Simulation summary

- La-doped HfO$_2$/SiO$_2$ dielectric stack on the (001) surface of silicon, O atom (bonded to 1 Si at 1.59 Å and 1 Hf at 1.99 Å with an angle of 140°; 2.5 Å into the amorphous SiO2 from the SiO2/HfO2 interface nearest the channel's lower face) in a stack: r²SCAN ΔSCF on HSE06 geometries (remark: atoms' shifts narrowly missed their lab check; one small model of the interface) core-level O 1s binding-energy shift (relative to the mean line inside the amorphous SiO2 on the channel's upper face) -1.73 eV